Simulation summary

| Crystal | Space group | System | Method | Atomic volume [A^3/atom] |
|---|---|---|---|---|
| L11 NiCu | - | at 6 GPa | MEAM (force field) | 11.0 |
| TiSiO$_{4}$ | No. 186 | biaxial ε$_{∥}$ = +1%, (0001) plane | rigid-ion Morse (force field) | 20.3 |